Calculated properties

cubic Mg2Si (111) surface, 3.7 Å film
functional: r2SCAN+rVV10
electron affinity: 2.51 eV

tetragonal LaSc2Zn (space group P4/mmm, no. 123)
functional: vdW-DF2
density of states within about 0.4 eV of the Fermi energy: 1.357 states/eV per atom

VW5Mo6 (space group Immm), (001) surface, 6.6 Å film
functional: GGA-PBEsol
density of states within about 0.2 eV of the Fermi energy: 0.948 states/eV per atom

orthorhombic Al5P3Sb2 (100) surface (space group Imm2, no. 44), 4.1 Å film
functional: DFT-LDA
calculated smallest valence-to-conduction band gap at the same k-point: 1.929 eV

tetragonal SrPdSi3 (space group I4mm, no. 107)
functional: r2SCAN+SOC
remark: doubtful: it includes the strain energy of another functional's geometry
ΔE_f: -0.53 eV/atom

trigonal Nb2MoSe4Te2 (space group P3m1, no. 156), point defect Ta(Nb) (site 2 of 2), 25% Ta
functional: optB88-vdW
remark: doubtful: a missing or small moment may come from starting with too little spin, or none
spin polarization near the Fermi level: -0.10 %
total magnetic moment per cell: 0.196 Bohr magnetons
highest spin magnetic moment among all atomic sites: 0.111 Bohr magnetons

tetragonal YbBi2O4I (space group P4/mmm, no. 123), neutral point defect V(Bi), 32-atom cell
functional: HSE06 hybrid DFT
density of states within about 0.4 eV of the Fermi energy: 0.533 states/eV per atom

monoclinic MoReSe4 (space group Cm, no. 8), atomically thin sheet, 1 layer
functional: r2SCAN+D3(BJ)
energy of cleavage: 0.46 J/m2

tetragonal Ag2GaBO4 (space group I-4, no. 82)
functional: GGA-PBEsol
cell volume per atom: 11.1 Å³/atom

tetragonal AgCuHgSiS4 (space group I-4, no. 82)
functional: HSEsol
calculated smallest valence-to-conduction band gap at the same k-point: 1.401 eV

cubic MgAgCuIn (110) surface (space group F-43m, no. 216), 4.6 Å film
functional: HSE06 hybrid DFT
remark: doubtful
density of states within about 0.2 eV of the Fermi energy: 0.275 states/eV per atom

tetragonal Hf3TiPt18In2 (space group I4mm, no. 107)
functional: PET-OMAD-S (machine-learned potential)
shear modulus (VRH average): 92.54 GPa
VRH Young's modulus: 243.0 GPa
maximum phonon frequency at Γ (simulation cell): 219.2 cm^-1
ΔH_mix relative to Ti2Pt9In (P4/mmm) and Hf2Pt9In (P4/mmm): 2.757 meV atom⁻¹
Poisson's ratio (Voigt–Reuss–Hill average): 0.313
longitudinal wave speed c_L in a polycrystal: 4.216 km/s